[PBE+D3] GaAgSeTe [#156], -0.8% uniaxial strain along [0001]: DOS near E_F (about ±0.2 eV) = 0.358 states/eV per atom, average Fermi velocity = 6.332 10⁵ m/s
[LDA] cubic lanthanum titanium trioxide [#221], at 4 GPa: DOS near E_F (about ±0.2 eV) = 0.332 states/eV per atom